First-principles data

crystal & space group & case & method & net magnetic moment [μB/atom] \\
\hline
CrPO5 & P4/n & sheet, 2 layers & rVV10 & 0.14 \\
AlNi$_{7}$ & I4/mmm, No. 139 & (100) surface, 3.5 Å film & DFT-r2SCAN & 0.55 \\
Al$_{2}$CoMn$_{2}$B$_{2}$ & Cmmm, No. 65 & - & r2SCAN+rVV10 & 0.16 \\
Mn$_{2}$YB$_{2}$ & I4/mmm, No. 139 & (100) surface, 3.4 Å film & PBEsol+SOC & 1.11 \\
RuMnCaGe$_{2}$ & I-4m2, No. 119 & - & DFT (LDA) & 0.49 \\
Ba2NiN2 & I4/mmm & - & DFT-HSE06 & 0.40 \\
Mg2NiBr6 & C2/m & - & r2SCAN+D3(BJ) & 0.22 \\
NiCo$_{4}$Ru & Amm2, No. 38 & (010) surface, 7.5 Å film & DFT-PBEsol & 1.26 \\